DFT results

ZrO2:Sr (Pca2₁, 6.25% cation-site substitution, 3.12% of O sites vacant for charge balance), no applied stress, one quasirandom Zr30Sr2O62 supercell, lowest-energy route found for polarity inversion of 32 f.u., path unconstrained by r2SCAN+rVV10 => volume per cation site at the transition state 34.05 Å^3, calculated E_g (at the transition state) 4.08 eV
polar orthorhombic (Pca21) Hf0.5Zr0.5O2 with Ga on 6.25% of the cation sites, Sc on 6.25% of the cation sites and compensating vacancies on 3.12% of the O sites, stress-free, one quasi-random Hf14Zr14Ga2Sc2O62 cell, uniform polarization reversal with the polar and spacer layers swapping roles by r2SCAN+rVV10 (remark: a more distorted form of the stress-free polar phase is lower) => volume per cation site at the transition state 33.33 Å^3, calculated E_g (at the transition state) 3.49 eV
Ga0.75Sc0.25N in the layered hexagonal phase constrained flat, with anion-site O at 6.25% and compensating cation vacancies at 2.08% of cation sites, fully relaxed, single Ga35Sc12N45O3 SQS by r2SCAN+rVV10 => volume per cation site 23.01 Å^3, lattice constant ratio (c/a) 1.334
polar o-phase of HfO2 (Pca2₁), (001) film, +3% epitaxial strain by r2SCAN+rVV10 => volume per cation site 34.57 Å^3, mean polar off-site displacement of the anion sublattice from fluorite 0.247 angstrom, mean of the two in-plane normal stresses (positive in tension) 12.2 GPa
Mg-Mo co-doped wurtzite AlN with 6.25% Mg and 2.08% Mo on the cation sites, fully relaxed, single Al44Mg3MoN48 SQS by r2SCAN+rVV10 => volume per cation site 21.14 Å^3, lattice constant ratio (c/a) 1.593, ū (cell-averaged internal parameter) 0.3833
polar orthorhombic ZrO2 (space group 29) with a cation-site Si fraction of 6.25%, (001) epitaxial film, biaxial strain of -3%, alloy modelled by one Zr30Si2O64 SQS, spatially uniform switching via a tetragonal structure by r2SCAN+rVV10 (remark: the tetragonal structure is distorted) => volume per cation site at the transition state 32.57 Å^3, calculated E_g (at the transition state) 4.20 eV
polar orthorhombic (Pca21) Hf0.5Zr0.5O2 with Y on 3.12% of the cation sites, Gd on 3.12% of the cation sites and compensating vacancies on 1.56% of the O sites, stress-free, one quasi-random Hf15Zr15YGdO63 cell, uniform polarization reversal with oxygen crossing the cation planes, through Pbcm by r2SCAN+rVV10 (remark: 4f levels left out) => volume per cation site at the transition state 33.16 Å^3, calculated E_g (at the transition state) 3.84 eV
In- and Ta-codoped o-ZrO2 (Pca2₁), In at 12.5% and Ta at 12.5% of the cation sublattice, no applied stress, one quasirandom Zr24In4Ta4O64 supercell, lowest-energy route found for polarity inversion of 32 f.u., path unconstrained by r2SCAN+rVV10 => volume per cation site at the transition state 34.13 Å^3, calculated E_g (at the transition state) 4.37 eV
Hf0.5Zr0.5O2 + 6.25 at.% Ti (cation basis), orthorhombic Pbca, antipolar, film constrained in plane to the (111) net of the polar phase, biaxially strained by -1%, own lowest-energy orientation, alloy modeled by one Hf15Zr15Ti2O64 SQS by r2SCAN+rVV10 => volume per cation site 32.66 Å^3, mean of the two in-plane normal stresses (positive in tension) -2.9 GPa
polar orthorhombic (Pca21) HfO2 with Be on 6.25% of the cation sites and compensating vacancies on 3.12% of the O sites, stress-free, one quasi-random Hf30Be2O62 cell, uniform polarization reversal through the tetragonal structure by r2SCAN+rVV10 (remark: the tetragonal structure is distorted) => volume per cation site at the transition state 33.09 Å^3, calculated E_g (at the transition state) 4.64 eV
ZrO2 (T phase, P42/nmc symmetry), lattice-matched to the polar phase's (001) plane under -1% biaxial strain, in its own preferred orientation by energy by r2SCAN+rVV10 => volume per cation site 33.33 Å^3, mean of the two in-plane normal stresses (positive in tension) -3.1 GPa
wurtzite ZnO:Sn with 4.17% cation-site substitution and 4.17% of cation sites vacant for charge compensation, fully relaxed, single Zn44Sn2O48 SQS by r2SCAN+rVV10 => volume per cation site 23.48 Å^3, lattice constant ratio (c/a) 1.570, ū (cell-averaged internal parameter) 0.3929
La-substituted wurtzite Al0.75Sc0.25N (8.33% cation-site substitution), film orientation (0001), -2% biaxial strain, Al32Sc12La4N48 simulation cell, one quasi-random structure by r2SCAN+rVV10 => volume per cation site 23.40 Å^3, lattice constant ratio (c/a) 1.610, ū (cell-averaged internal parameter) 0.3844, mean of the two in-plane normal stresses (positive in tension) -6.3 GPa
polar orthorhombic (Pca21) Hf0.5Zr0.5O2 with Gd on 6.25% of the cation sites and compensating vacancies on 1.56% of the O sites, clamped to the polar phase's (111) plane at +1% biaxial strain, in its own lowest orientation, one quasi-random Hf15Zr15Gd2O63 cell by r2SCAN+rVV10 => volume per cation site 34.33 Å^3, mean of the two in-plane normal stresses (positive in tension) 3.6 GPa
polar orthorhombic (Pca21) ZrO2 with Ba on 6.25% of the cation sites and compensating vacancies on 3.12% of the O sites, (001) film at 0% biaxial strain, one quasi-random Zr30Ba2O62 cell by r2SCAN+rVV10 => volume per cation site 34.55 Å^3, mean polar off-site displacement of the anion sublattice from fluorite 0.296 angstrom, mean of the two in-plane normal stresses (positive in tension) 0.0 GPa
non-polar Pbcn phase of Hf0.5Zr0.5O2 with 3.12% of the cations replaced by Si, fully relaxed, single Zr16Hf15SiO64 SQS by r2SCAN+rVV10 => volume per cation site 35.99 Å^3
polar orthorhombic HfO2 (space group 29) with a cation-site Te fraction of 6.25%, no applied stress, one quasirandom Hf30Te2O64 supercell, lowest-energy route found for polarity inversion of 32 f.u., path unconstrained by r2SCAN+rVV10 => volume per cation site at the transition state 33.31 Å^3, calculated E_g (at the transition state) 3.90 eV
zb-AlN:Sc with Sc on 33.3% of cation sites, fully relaxed, single Al32Sc16N48 SQS by r2SCAN+rVV10 => volume per cation site 23.25 Å^3
Al/F co-substituted polar orthorhombic Hf0.5Zr0.5O2, Al at 12.5% of the cation sublattice and F at 6.25% of the anion sublattice, σ = 0, Hf14Zr14Al4O60F4 SQS (one configuration), homogeneous P reversal through P4_2/nmc by r2SCAN+rVV10 (remark: a more distorted form of the stress-free polar phase is lower; the tetragonal structure is distorted) => volume per cation site at the transition state 33.51 Å^3, calculated E_g (at the transition state) 4.65 eV
planar-constrained hexagonal h-ZnO doped with Sc on 4.17% of cation sites and charge-balanced by 2.08% cation vacancies, fully relaxed, single Zn45Sc2O48 SQS by r2SCAN+rVV10 => volume per cation site 22.53 Å^3, lattice constant ratio (c/a) 1.298
Hf0.5Zr0.5O2:Y (Pca2₁, 6.25% cation-site substitution, 1.56% of O sites vacant for charge balance), (111) film, 0% biaxial strain, Hf15Zr15Y2O63 SQS cell, homogeneous polarization switching with polar and spacer layers interchanged by r2SCAN+rVV10 => volume per cation site at the transition state 33.78 Å^3, calculated E_g (at the transition state) 4.10 eV
polar orthorhombic HfO2 (space group 29) with a cation-site Ti fraction of 6.25%, all stresses relaxed to zero, one SQS model Hf30Ti2O64, homogeneous (not domain-wall) switching with polar and spacer layers swapped by r2SCAN+rVV10 => volume per cation site at the transition state 34.82 Å^3, calculated E_g (at the transition state) 3.83 eV
tetragonal (P42/nmc) HfO2 with N on 3.12% of the anion sites and compensating vacancies on 1.56% of the O sites, clamped to the polar phase's (111) plane at -2% biaxial strain, in its own lowest orientation, Hf32O61N2 cell by r2SCAN+rVV10 (remark: the tetragonal cell is distorted, and is tetragonal only on average) => volume per cation site 33.14 Å^3, mean of the two in-plane normal stresses (positive in tension) -0.9 GPa
ZrO2:Al (Pca2₁, 6.25% cation-site substitution, 1.56% of O sites vacant for charge balance), film orientation (111), +2% biaxial strain, Zr30Al2O63 simulation cell, one quasi-random structure by r2SCAN+rVV10 (remark: the polar phase is strongly distorted) => volume per cation site 34.20 Å^3, mean polar off-site displacement of the anion sublattice from fluorite 0.203 angstrom, mean of the two in-plane normal stresses (positive in tension) 4.1 GPa
polar orthorhombic Hf0.5Zr0.5O2 (space group 29) with a cation-site Ce fraction of 6.25%, (001) epitaxial film, biaxial strain of -1%, alloy modelled by one Hf15Zr15Ce2O64 SQS, spatially uniform switching via a tetragonal structure by r2SCAN+rVV10 => volume per cation site at the transition state 33.56 Å^3, calculated E_g (at the transition state) 2.66 eV
tetragonal (P42/nmc) HfO2 with Y on 6.25% of the cation sites and compensating vacancies on 1.56% of the O sites, clamped to the polar phase's (111) plane at -1% biaxial strain, in its own lowest orientation, one quasi-random Hf30Y2O63 cell by r2SCAN+rVV10 (remark: the tetragonal cell is distorted, and is tetragonal only on average) => volume per cation site 33.08 Å^3, mean of the two in-plane normal stresses (positive in tension) -1.9 GPa
Lu-substituted wurtzite Al0.67Sc0.33N (16.7% cation-site substitution), fully relaxed, single Al24Sc16Lu8N48 SQS by r2SCAN+rVV10 => volume per cation site 24.68 Å^3, lattice constant ratio (c/a) 1.464, ū (cell-averaged internal parameter) 0.4101
rock salt AlN with Sc on 37.5% of the cation sites, stress-free, one quasi-random Al30Sc18N48 cell by r2SCAN+rVV10 => volume per cation site 18.96 Å^3
B-substituted wurtzite AlN (16.7% cation-site substitution), fully relaxed, single Al40B8N48 SQS by r2SCAN+rVV10 => volume per cation site 19.10 Å^3, lattice constant ratio (c/a) 1.604, ū (cell-averaged internal parameter) 0.3812
vacancy-compensated Be-substituted B1-Al0.67Sc0.33N (dopant cation fraction 18.8%, 6.25% of N sites empty), fully relaxed, single Al23Sc16Be9N45 SQS by r2SCAN+rVV10 => volume per cation site 18.85 Å^3
HfO2:Ca (Pca2₁, 3.12% cation-site substitution, 1.56% of O sites vacant for charge balance), (111) film under -2% biaxial strain, one quasirandom Hf31CaO63 supercell, lowest of the unconstrained polarization-reversal paths found, 32 f.u. reversed by r2SCAN+rVV10 => volume per cation site at the transition state 32.82 Å^3, calculated E_g (at the transition state) 4.22 eV
ZrO2:Er (Pca2₁, 6.25% cation-site substitution, 1.56% of O sites vacant for charge balance), film orientation (001), 0% biaxial strain, Zr30Er2O63 simulation cell, one quasi-random structure by r2SCAN+rVV10 => volume per cation site 34.22 Å^3, mean polar off-site displacement of the anion sublattice from fluorite 0.270 angstrom, mean of the two in-plane normal stresses (positive in tension) 0.0 GPa